DFT results

When TiWC2 in P6_3/mmc is calculated with r2SCAN meta-GGA, the formation energy is -0.6 eV per atom.